First-principles data

orthorhombic CuSe₂ was studied in anisotropic Eliashberg theory in r2SCAN, where its anisotropic Eliashberg T_c (r2SCAN, with any spin-orbit correction) equals 0.6 K.

Within r2SCAN+rVV10, In₃Se₂S₂ (C2/m, no. 12) is found to have a signed spin polarisation of the current (majority +, minority −) of 0.00 %, a √⟨v_F²⟩ of 8.20 10⁵ m/s, a smallest principal value of the plasma frequency tensor of 1.80 eV, a resistivity–mean free path product of 33.2 10⁻¹⁶ Ω m², a minimum ρλ over the transport axes of 24.4 10⁻¹⁶ Ω m² and a worst-axis ρλ product of 117.3 10⁻¹⁶ Ω m².

Within r²SCAN, Sr₃YIr₈ (P4̄m2, no. 115) is found to have a smallest principal value of the plasma frequency tensor of 2.07 eV, a free-carrier plasma frequency along the direction where it is highest of 2.24 eV, a plasma frequency for light polarized along a of 2.24 eV, a plasma frequency for light polarized along b of 2.24 eV, an ω_p,c of 2.07 eV and a √⟨v_F²⟩ of 2.28 10⁵ m/s.

Cu2ZnSiSe4 (I-42m) was studied in r2SCAN+rVV10, where its lattice thermal conductivity along the a axis at 300 K from the Boltzmann transport equation with r2SCAN equals 6.19 W m-1 K-1, its b-axis κ_l at T = 300 K obtained by solving the BTE with the r²SCAN functional equals 6.19 W m-1 K-1, its lattice thermal conductivity κ_L in the c direction at 300 K from the phonon BTE with the r2SCAN functional equals 5.61 W m-1 K-1, its phonon MFP at 50% of cumulative κ_L at 300 K from the Boltzmann transport equation with r2SCAN equals 173.3 nm, its isotope-pure κ_ph at T = 300 K, averaged over directions (BTE, r2SCAN) equals 6.07 W m-1 K-1 and its fractional four-phonon contribution to the inverse lifetime of heat-carrying phonons at 300 K from Boltzmann transport theory at the r2SCAN level equals 14.9 %.

ZnTi3N2 (P63/mmc) was studied in r²SCAN, where its crystallographic density D_x equals 5.53 g/cc, its decomposition energy ΔE_d (compound minus competing phases) equals 43 meV per atom, its E_coh per atom equals 5.58 eV atom⁻¹ and its density of states at the Fermi energy equals 0.38 per eV per atom.

ZnNiSi₂O₆ (C2/c, no. 15) was studied in r²SCAN, where its maximum atomic magnetic moment μ_max equals 1.68 μ_B, its saturation magnetisation μ_0M_s equals 0.00 T and its energy change from FM to the most stable non-FM ordering equals -1 meV per magnetic atom.

Ba₄Nb₂₅O₄₀ (P2/m, no. 10) was studied in PBEsol, where its shear elastic modulus equals 90 GPa and its E equals 232 GPa.

Y₂CuGaGe₂ (P6̄m2, no. 187) was studied in r²SCAN, where its ΔE_f equals -0.72 eV atom⁻¹.

the Na₃Ag₄Sb₄(100) surface (Immm, no. 71) was studied in r2SCAN+rVV10, where its surface energy σ equals 0.66 J m-2.

Within r²SCAN, Ca3Ga2Ge3O12 (Ia-3d) is found to have a crystallographic density D_x of 4.83 g/cc, a decomposition energy ΔE_d (compound minus competing phases) of -47 meV per atom and an E_coh per atom of 5.35 eV atom⁻¹.

RbLiBeTe₂ (Cmme, no. 67) (gap: HSE06, wavelength: 589, thickness: 500) was studied in r2SCAN+rVV10 with independent particles and HSE06's gap, at long wavelengths, where its index of refraction n(λ → ∞) at the independent-particle level equals 2.27 and its zero-frequency birefringence at the independent-particle level equals 0.068.

schafarzikite-type MgSb₂O₄ was studied in r²SCAN, where its shear elastic modulus equals 24 GPa and its E equals 64 GPa.

SrCa3O4 (R-3m) was studied in r²SCAN, where its average volume per atom equals 14.6 Å^3/atom.

TlTiTaO5 (Pnma) was studied in r2SCANh, of the electrons alone, at long wavelengths, where its birefringence Δn equals 0.087 and its real part of the refractive index equals 2.158.

Pt₅AlSb (P4/mmm, no. 123) was studied in r²SCAN, where its absorption length at 30.4 nm (TDDFT) equals 11.0 nm, its absorption length at 58.4 nm (TDDFT) equals 6.6 nm, its TD-DFT reflectivity R at λ = 30.4 nm equals 1.85 % and its TD-DFT reflectivity R at λ = 58.4 nm equals 15.4 %.

In₄SnSe₈ (P4̄, no. 81) was studied in HSE06, where its calculated bandgap equals 1.53 eV.